Simulation summary

formula; space group; system; functional; remark; result; experiment
HfO3; Cmcm, no. 63; +1% (010) biaxial strain; MACE-MPA-0+D3(BJ) (machine-learned potential); -; volume 12.8 Å³/atom; -
Sc4PtAg2Ga; R-3m, no. 166; -; PET-OMat-S (machine-learned potential); -; formation energy -0.64 eV/atom; -
La2AlLuO6; Pm, no. 6; +2% strain applied along the [001] axis; PBEsol; -; "lattice constant a 5.818 Å; lattice constant b 3.827 Å; lattice constant c 7.872 Å; density 5.841 g/cm³; mean distance to the nearest neighbour 2.021 Å; shortest distance from O to its first shell of neighbours 1.770 Å"; -
Bi4Te3; R-3m, no. 166; -; rev-vdW-DF2; -; volume 35.0 Å³/atom; -
HfZr4Zn; P4/mmm, no. 123; -; PBEsol; without LO-TO splitting; highest zone-center phonon frequency 188 cm-1; -
Mn2Ir; C2/m, no. 12; at 9 gigapascals; PBEsol; -; volume 11.4 Å³/atom; -
C22H10Cl4N2; P-1, no. 2; -; BEEF-vdW; -; mean electron effective mass 3.60 m_e; -
Ba2FeIrO6; P-3m1, no. 164; -; PBE+U; -; "lattice constant a 5.793 Å; lattice constant c 14.24 Å"; -
Ir6SnGe; P4/nbm, no. 125; -; PBEsol; -; "density of states within about 0.4 eV of the Fermi level 0.674 states/eV per atom; energy relative to the I-42m order -7.732 meV/atom"; -
Cs2CuIrCl6; Fm-3m; -; MACE-MPA-0 (machine-learned potential); -; volume 25.8 Å³/atom; -
Ca2Ni2O5; P4/mmm, no. 123; -; LDA; -; density of states within about 0.2 eV of the Fermi level 0.776 states/eV per atom; -
ScTe2; Immm, no. 71; +0.5% strain applied along the [010] axis; MS-B86bl; -; density of states within about 0.2 eV of the Fermi level 0.313 states/eV per atom; -
FeCo3Pd; P-1; P-1 order with 62% unlike pairs; PBEsol; -; volume 11.5 Å³/atom; -
CdGa4Se7; C2/c, no. 15; -; GW (G₀W₀@r2SCAN); -; calculated smallest direct gap 1.029 eV; -
Nb2MoRu4Ag; P4/mmm, no. 123; -1% (001) biaxial strain; MACE-MPA-0 (machine-learned potential); doubtful: it relaxed to a cell whose proportions differ from the given one's by over 8%; volume 15.5 Å³/atom; -
Nb8Os; I4/mmm; -; PET-OMat-S (machine-learned potential); without LO-TO splitting; highest zone-center phonon frequency 222 cm-1; -
Ni2Pd4Ge3; Amm2; +2% biaxial strain in the (001) plane; SG4; -; calculated band gap 0.00 eV; -
TiNi4Ga3; I4/mmm; -; BEEF-vdW; -; density of states within about 0.2 eV of the Fermi level 0.398 states/eV per atom; -
In4NP2As; Pmm2, no. 25; Pmm2-ordered, unlike-pair fraction 29%; HISS; -; calculated band gap 0.57 eV; -
ScMnPt2; P4/mmm, no. 123; -1.2% (001) biaxial strain; PBEsol; -; net magnetic moment 0.97 μB/atom; -
Ba2GaNbO6; Fm-3m, no. 225; -; MACE-MPA-0+D3(BJ) (machine-learned potential); without LO-TO splitting; highest zone-center phonon frequency 754 cm-1; -
Ni3Al5; Cmmm, no. 65; -; SevenNet-0 (machine-learned potential); -; elastic Debye temperature 363.6 K; -
PdGaF6; C2/m, no. 12; -; mTASK; doubtful: the average over energy may be far from the value at the Fermi level itself, and can even change the other way; density of states within about 0.2 eV of the Fermi level 0.673 states/eV per atom; -
SiGe; P-4m2; -; MS2; -; volume 21.4 Å³/atom; -
RhCo3; P-6m2, no. 187; +0.5% strain applied along the [0001] axis; PBEsol; -; net magnetic moment 1.38 μB/atom; -
C8H8BrNSe2; P2_1, no. 4; at 2 gigapascals; r2SCAN+D3(BJ); doubtful; hole mass (harmonic mean over directions) 2.404 m_e; -
NaInSnTe4; I-4, no. 82; -; PBEsol; -; formation energy -0.33 eV/atom; -
Ag2CdSnSe4; Fmm2, no. 42; -; r2SCAN; -; "lattice constant a 8.502 Å; lattice constant b 8.502 Å; lattice constant c 12.41 Å; density 5.648 g/cm³; mean distance to the nearest neighbour 2.598 Å"; Ag2CdSnSe4 (orthorhombic, Cmc21): density 5.821 g/cm³ (calculated from X-ray cell)
C16H10ZnN4O2; P-1; at 3 GPa; optB88-vdW; -; calculated smallest direct gap 2.297 eV; -
CdBi2O6; C2/m; -; HSE06; -; calculated band gap 0.00 eV; -
BaPb2Te3; P-3m1, no. 164; +0.5% (0001) biaxial strain; LDA; -; "hole mass (harmonic mean over directions) 0.311 m_e; median energy of the optical transitions 2.702 eV"; -
BaLa5S8; I-4, no. 82; -; PBEsol; -; formation energy -2.25 eV/atom; -